* CoCsS₂ (space group R3m): r²SCAN ρ 5.110 g cm⁻³, average nearest-neighbour interatomic distance 2.587 Å, a 3.569 Å, lattice parameter c 22.62 Å, avg. NN distance at the Co site (6 neighbors) 2.337 Å
* GeO₂Se₂Sr₂ (space group C2/m): r²SCAN ρ 5.160 g cm⁻³, average nearest-neighbour interatomic distance 2.244 Å, a 11.64 Å, unit cell dimension b 3.888 Å, lattice parameter c 7.212 Å, conventional unit cell angle β 120.3 deg
* AgGaS2 (space group P3m1): HSE ρ 5.288 g cm⁻³, average nearest-neighbour interatomic distance 2.446 Å, a 3.575 Å, lattice parameter c 6.856 Å, avg. NN distance at the Ga site (6 neighbors) 2.465 Å [measured: AgGaS2 (chalcopyrite, I-42d): density = 4.7 g/cm³ (298 K)]
* Ag₇Ir (space group Fm3̄m): GGA-PBEsol ρ 12.15 g cm⁻³, average nearest-neighbour interatomic distance 2.839 Å, a 8.031 Å, avg. NN distance at the Ag site (12 neighbors) 2.839 Å